Within BEEF-vdW on rev-vdW-DF2 geometries, an ordered monolayer of the phosphonic acid C12H27O3P (R-PO(OH)2 → RPO3H* + ½ H2, R = dodecyl) on bare (110)-oriented tantalum surface (areal density 3.72 nm⁻², 2-molecule supercell) (remark: not checked against measurements) is found to have a reaction energy per molecule relative to the uncoated surface and gas-phase molecules (negative = favorable) of -3.30 eV and a φ (uncoated substrate) of 5.00 eV.